Computed values

Fe₃N (triiron nitride) [C222₁], (110)-oriented surface, Fe termination above FeN / r2SCAN / magnetic moment within the atomic spheres of the uppermost Fe atoms 2.73 μB
Mg₁₃Co (001) surface [C2/m], half a layer of Mg termination above Mg and 2 Mg / r2SCAN / azimuthally averaged tensile surface stress 0.7 N/m
SrGe₂P₂ [P4₂mc], S atom occupying a P lattice site (S_P), at the allowed chemical potentials that minimize its formation energy / r2SCAN with HSE06 band edges / E_f(q = +1, E_F = E_VBM) 1.05 eV / E_f(q = 0, E_F = E_VBM) 2.16 eV
SrSnTeO₆ (2-1-12) surface [P312], O termination above O and SrSnTeO₂, from the bulk band edges / r2SCAN / electron affinity χ 3.65 eV
Sr₂Ge₃O₈ [C2/m], Ge vacancy defect (Vac_Ge), Wyck. 4h, x/a = 0, y/b = 0.26, z/c = 0.5 / r2SCAN with HSE06 band edges / (+2/+1) charge transition level above the VBM 0.59 eV / (+2/+1) charge transition level below the CBM 4.08 eV / (+1/0) charge transition level above the VBM 1.29 eV / donor ionization energy (+1/0) 3.38 eV / acceptor ionization energy (0/-1) 1.81 eV / (0/-1) charge transition level below the CBM 2.85 eV
Dy₂OS₂ [Pnma], S interstitial (Sᵢ) / r2SCAN with HSE06 band edges (remark: 4f levels left out) / (+2/0) charge transition level above the VBM 0.39 eV / (+2/0) charge transition level below the CBM 2.74 eV / (0/-2) charge transition level above the VBM 2.36 eV / (0/-2) charge transition level below the CBM 0.77 eV
Nb₃B₂ (110) surface [P4/mbm], Nb termination above 2 Nb and, on the other side, B termination above Nb₂B₂ / r2SCAN / averaged surface energy E_surf 3.31 J/m² / tensile surface stress averaged over both faces and all in-plane directions 2.8 N/m
monoclinic hafnium(IV) oxide, defect pair of an Al atom occupying a Hf lattice site and a Si atom occupying a Hf lattice site (Al_Hf–Si_Hf) / r2SCAN / acceptor ionization energy (0/-1) 0.39 eV